Crystal; Space group; Functional; E_f [eV/atom]
trigonal intermetallic FeRh₁₁Bi₃₆; P3̄; r2SCAN+rVV10; -0.14
monoclinic TiAsO₃; C2; r2SCAN+U+rVV10; -2.36
Ba2HfReN5; P4/nmm; r2SCAN; -1.00
tetragonal intermetallic CoInSn₂; P4/nmm; r2SCAN; 0.07
D019 Fe3Ga; P63/mmc; r2SCAN; -0.09
triclinic KSrMg₂CoFe₇O₁₆; P1; HSE06; -1.90
Fe2Au5As3; Pmn21; r2SCAN+rVV10; -0.03
rhombohedral calcium magnesium technetium oxide Ca₃MgTcO₆; R3̄c; r2SCAN; -2.76